DFT results

orthorhombic MgCd2STe2 (Imm2), (010) slab, 19.9 Å thick layer / optB86b-vdW / electron affinity (EA) 4.33 eV
monoclinic W4MoS6Te4 (Cm), sheet, 1 ML / HISS+SOC (remark: doubtful) / electron affinity (EA) 3.43 eV
orthorhombic Cs2TlSb (Imm2), (100) slab, 13.8 Å thick layer / hybrid DFT (HSE06) / electron affinity (EA) 1.41 eV
orthorhombic SrAs (Immm), (100) slab, 6.9 Å thick layer / HISS / electron affinity (EA) 2.81 eV
inverse perovskite Sr3GeO (Pnma), (100) slab, 3.5 Å thick layer / r2SCAN+D3(BJ)-ATM / electron affinity (EA) 2.34 eV
tetragonal InAlP2 (I-42d), (110) slab, 6.0 Å thick layer / DFT-PBEsol / electron affinity (EA) 4.85 eV
Ga2Al2NP3 (R3m), (11-20) surface, 3.7 Å film / HISS / electron affinity (EA) 3.20 eV
Pb2TaRuO6 (R-3), (11-20) surface, 5.6 Å film / r2SCAN+rVV10 / electron affinity (EA) 3.67 eV